Calculated properties

amorphous In-Ga-Zn oxide (In:Ga:Zn = 2:1:2), In atom (bonded to 5 O; 2.25 Å from the defect) at an O vacancy (charge +2; the missing O was bonded to 3 In and 1 Zn; nearest metals Zn at 2.0 Å, In at 2.2 Å, In at 2.6 Å, Zn at 2.8 Å and In at 3.2 Å) by LAK on r²SCAN geometries (remark: such values missed their lab check, which had only other elements; a learned potential made the glass) → quadrupole coupling C_Q of ¹¹⁵In 213 MHz
amorphous In-Ga-Zn oxide (In:Ga:Zn = 2:1:3), In atom (bonded to 6 O; 3.30 Å from the defect) at interstitial H (charge -1; as H on metal; nearest metals Ga at 1.6 Å, In at 1.9 Å, Zn at 2.7 Å, Zn at 3.0 Å and Ga at 3.2 Å) by HSE06 on r²SCAN geometries (remark: such values missed their lab check, which had only other elements; a learned potential made the glass; usually not the lowest form at this charge) → quadrupole coupling C_Q of ¹¹⁵In 240 MHz
amorphous In-Ga oxide (In:Ga = 3:1), In atom (bonded to 5 O; 2.82 Å from the defect) at interstitial H (charge -1; as H on metal; nearest metals In at 1.8 Å, In at 2.1 Å, In at 2.3 Å, In at 2.8 Å and In at 3.5 Å) by HSE06 on r²SCAN geometries (remark: such values missed their lab check, which had only other elements; a learned potential made the glass; usually not the lowest form at this charge) → quadrupole coupling C_Q of ¹¹⁵In -172 MHz
amorphous In-Ga-Zn oxide (In:Ga:Zn = 3:2:1), In atom (neighbours O at 2.10, 2.10, 2.15, 2.17 and 2.43 Å; H at 1.87 Å; nearest metal In at 3.12 Å; 1.87 Å from the defect) at an O vacancy holding one H (charge -1; as H on metal; the missing O was bonded to 3 In; nearest metals In at 1.9 Å, In at 2.0 Å, In at 2.4 Å, In at 3.0 Å and Ga at 3.5 Å) by LAK on r²SCAN geometries (remark: such values missed their lab check, which had only other elements; a learned potential made the glass; metals trap two of the electrons, and in HSE06 such forms are almost never as stable as charge +1) → quadrupole coupling C_Q of ¹¹⁵In -147 MHz, field-gradient asymmetry η 0.75
amorphous ternary oxide containing indium and zinc in a mole ratio of 1 to 3, In atom (bonded to 5 O at 2.06 to 2.24 Å), defect-free, quenched sample 6 by HSE06 on r²SCAN geometries (remark: such values missed their lab check, which had only other elements; a learned potential made the glass) → quadrupole coupling C_Q of ¹¹⁵In -231 MHz
a-InGaZnO (In:Ga:Zn = 1:4:1), In atom (bonded to 6 O; 3.40 Å from the defect) at interstitial H (charge +1; as a hydroxyl; nearest metals Ga at 2.4 Å, Zn at 2.5 Å, Ga at 3.1 Å, Ga at 3.2 Å and Ga at 3.3 Å) by r2SCAN (remark: such values missed their lab check, which had only other elements; a learned potential made the glass; includes a lasting rearrangement of the glass) → quadrupole coupling C_Q of ¹¹⁵In -202 MHz, field-gradient asymmetry η 0.51
a-InGaZnO (In:Ga:Zn = 4:1:1), In atom (bonded to 6 O; 2.67 Å from the defect) at interstitial H (charge -1; as a hydroxyl; nearest metals In at 2.5 Å, In at 2.7 Å, In at 2.8 Å, In at 3.2 Å and In at 3.3 Å) by r2SCAN (remark: such values missed their lab check, which had only other elements; a learned potential made the glass; metals trap two of the electrons, and in HSE06 such forms are almost never as stable as charge +1; includes a lasting rearrangement of the glass) → quadrupole coupling C_Q of ¹¹⁵In 101 MHz, field-gradient asymmetry η 0.73
a-InGaZnO (In:Ga:Zn = 10:1:1), In atom (bonded to 6 O at 2.11 to 2.28 Å), defect-free, quenched sample 6 by HSE06 on r²SCAN geometries (remark: such values missed their lab check, which had only other elements; a learned potential made the glass) → quadrupole coupling C_Q of ¹¹⁵In 175 MHz
amorphous ternary oxide containing indium and zinc in a mole ratio of 5 to 1, In atom (bonded to 5 O at 2.03 to 2.39 Å), defect-free, quenched sample 5 by r2SCAN (remark: such values missed their lab check, which had only other elements; a learned potential made the glass; the sign means little, as η is near 1) → quadrupole coupling C_Q of ¹¹⁵In -318 MHz, field-gradient asymmetry η 0.94
amorphous ternary oxide containing indium and zinc in a mole ratio of 2 to 1, In atom (bonded to 5 O; to 6 O without the defect; 2.96 Å from the defect) at interstitial H (charge +1; as a hydroxyl; nearest metals Zn at 2.5 Å, In at 2.6 Å, In at 2.6 Å, Zn at 2.7 Å and In at 2.8 Å) by HSE06 on r²SCAN geometries (remark: such values missed their lab check, which had only other elements; a learned potential made the glass) → quadrupole coupling C_Q of ¹¹⁵In 279 MHz
amorphous ternary oxide containing indium and zinc in a mole ratio of 1 to 1, In atom (bonded to 5 O at 2.08 to 2.25 Å), defect-free, quenched sample 5 by HSE06 on r²SCAN geometries (remark: such values missed their lab check, which had only other elements; a learned potential made the glass) → quadrupole coupling C_Q of ¹¹⁵In -261 MHz
In2O3 in the amorphous phase, In atom (bonded to 4 O at 2.00 to 2.12 Å), defect-free, quenched sample 7 by r2SCAN (remark: such values missed their lab check, which had only other elements; a learned potential made the glass) → quadrupole coupling C_Q of ¹¹⁵In -201 MHz, field-gradient asymmetry η 0.16
amorphous In-Ga oxide (In:Ga = 2:1), In atom (bonded to 5 O; to 6 O without the defect; 2.39 Å from the defect) at an O vacancy (charge 0; the missing O was bonded to 2 In and 1 Ga; nearest metals In at 1.7 Å, Ga at 1.9 Å, In at 2.4 Å, In at 3.4 Å and In at 3.4 Å) by LAK on r²SCAN geometries (remark: such values missed their lab check, which had only other elements; a learned potential made the glass; it may ionize in a larger cell; the sign means little, as η is near 1) → quadrupole coupling C_Q of ¹¹⁵In -260 MHz
amorphous ternary oxide containing indium and gallium in a mole ratio of 1 to 2, In atom (bonded to 6 O at 2.12 to 2.36 Å), defect-free, quenched sample 6 by HSE06 on r²SCAN geometries (remark: such values missed their lab check, which had only other elements; a learned potential made the glass) → quadrupole coupling C_Q of ¹¹⁵In -156 MHz
a-InGaZnO (In:Ga:Zn = 2:3:1), In atom (bonded to 4 O; to 5 O without the defect; 3.08 Å from the defect) at interstitial H (charge -1; as a hydroxyl; nearest metals Ga at 2.4 Å, Ga at 2.5 Å, In at 2.6 Å, Ga at 2.7 Å and In at 2.9 Å) by LAK on r²SCAN geometries (remark: such values missed their lab check, which had only other elements; a learned potential made the glass; it may ionize in a larger cell; metals trap two of the electrons, and in HSE06 such forms are almost never as stable as charge +1) → quadrupole coupling C_Q of ¹¹⁵In -169 MHz
a-InGaZnO (In:Ga:Zn = 1:1:4), In atom (with a share of the trapped electrons; neighbours O at 2.12, 2.19 and 2.23 Å; nearest metal Zn at 2.57 Å; 3.89 Å from the defect) at an O vacancy holding one H (charge -1; as H on metal; the missing O was bonded to 1 In and 3 Zn; nearest metals Zn at 1.7 Å, Zn at 1.9 Å, Zn at 2.0 Å, In at 2.4 Å and Zn at 3.6 Å) by HSE06 on r²SCAN geometries (remark: such values missed their lab check, which had only other elements; a learned potential made the glass; it may ionize in a larger cell; metals trap two of the electrons, and in HSE06 such forms are almost never as stable as charge +1; includes a lasting rearrangement of the glass; the sign means little, as η is near 1) → quadrupole coupling C_Q of ¹¹⁵In -240 MHz, field-gradient asymmetry η 0.96